crystal & space group & system & functional & remark & result \\
\hline
Cs$_{2}$NbCl$_{4}$I$_{2}$ & I4/mmm, no. 139 & - & OFR2 & - & D(E) averaged from about 0.2 eV below to about 0.2 eV above E$_{F}$ 1.205 states/eV per atom \\
Pt8SeS7 & P1 & -0.8% uniaxial strain along [010] & GGA-PBEsol & - & average volume per atom 17.1 Å³ per atom \\
C$_{6}$H$_{8}$FNO$_{2}$ & P4$_{1}$, no. 76 & - & SevenNet-0+D3(BJ) (machine-learned potential) & - & formation energy -0.35 eV atom⁻¹ \\
C$_{12}$H$_{14}$Cl$_{2}$N$_{2}$O$_{8}$ & P-1, no. 2 & at 4.5 GPa & HISS & - & calculated bandgap 5.12 eV \\
Ta$_{3}$W$_{13}$ & Amm2, no. 38 & -2% strain applied along the [010] axis & PET-MAD-S 1.6 (machine-learned potential) & - & average volume per atom 16.1 Å³ per atom \\
HfZr$_{7}$C$_{4}$P & R3m, no. 160 & - & MACE-MPA-0 (machine-learned potential) & without LO-TO splitting & highest Γ-point phonon frequency 503 cm^-1 \\
BaCrS$_{2}$ & P4/nmm, no. 129 & (001) plane strained biaxially by +1.5% & r²SCAN & - & D(E) averaged from about 0.2 eV below to about 0.2 eV above E$_{F}$ 0.139 states/eV per atom; spin polarization near the Fermi level 100 %; largest local spin magnetic moment μ$_{spin}$ 3.321 Bohr magnetons \\
hcp Co & - & -0.8% strain applied along the [1-100] axis & PBEsol+DMFT & - & max. long-lived d moment (PM state) 0.614 Bohr magnetons; largest instantaneous d-shell magnetic moment 1.575 Bohr magnetons; quasiparticle mass renormalization 1.964 \\